Within r²SCAN+D3(BJ), ordered Zn0.25Hg0.75P2 [No. 12] is found to have a shortest distance from Hg to its first shell of neighbours of 2.473 Å and a longest distance from Hg to its first shell of neighbours of 2.486 Å.

Within DFT-r2SCAN, BiHg3I3 [No. 6] is found to have a shortest distance from Hg to its first shell of neighbours of 2.764 Å and a longest distance from Hg to its first shell of neighbours of 3.219 Å.